| Crystal | Space group | Functional | Volumetric mass density [g/cm^3] | Energy of cohesion [eV/atom] | observed |
|---|---|---|---|---|---|
| Li2O2 | Pbca | DFT (r2SCAN) | 2.18 | 3.67 | Li2O2 (P63/mmc): density = 2.3 g/cm³ |